Calculated properties

When the (013) face of orthorhombic CaHg<sub>2</sub>Cd<sub>3</sub>F<sub>12</sub> (calcium mercury cadmium fluoride) [Pmm2, orthorhombic] is calculated with r2SCAN+rVV10, the specific surface energy is 0.57 J m⁻². We ran r²SCAN on Sc7Zr11HgB34Bi [P3m1] and found that its formation energy from the elements is -0.96 eV/atom. When tetragonal Hf<sub>3</sub>NbN<sub>4</sub> (hafnium niobium nitride) [I4/mmm, tetragonal] is calculated with PBEsol, the crystallographic density D<sub>x</sub> is 12.69 g cm⁻³, the decomposition energy (negative if stable) is 44 meV atom⁻¹ and the DOS at the Fermi level is 0.30 per eV per atom. We ran r2SCAN+rVV10 on the (001) face of orthorhombic OsGe<sub>2</sub> (osmium digermanide) [Cmce, orthorhombic] and found that its specific surface energy is 1.74 J m⁻². When tetragonal Y<sub>2</sub>NH<sub>3</sub> [I-42d, tetragonal] is calculated with r²SCAN, the cell volume per atom is 12.8 Å³/atom. We ran PBEsol, with faces that a learned potential relaxed and DFT didn't on cubic intermetallic Ta<sub>3</sub>Re [Fm-3m, cubic] and found that its 5 nm particle formation energy from slabs optimized with a machine learning potential rather than DFT is 0.218 eV/atom. When tetragonal intermetallic TaW<sub>2</sub>Pd [P4/nmm, tetragonal] is calculated with r2SCAN, quasi-harmonic to first order, the mean linear thermal expansion coefficient at 300 K from r2SCAN is 5.7 ppm/K, the r2SCAN average linear TEC in the range 300–1000 K is 5.9 ppm/K, the mode-averaged Grüneisen parameter at 300 K calculated with the r²SCAN functional is 1.79, the r2SCAN thermal pressure coefficient at 300 K is 4.43 MPa/K, the α<sub>a</sub> (300 K, r2SCAN) is 4.3 ppm/K and the linear thermal expansion coefficient along the b axis at 300 K (r2SCAN) is 4.3 ppm/K. When the (0001) face of trigonal Mg<sub>3</sub>Nb<sub>6</sub>O<sub>11</sub> (magnesium niobium oxide) [P-3m1, trigonal] is calculated with r²SCAN, the electron work function is 3.20 eV.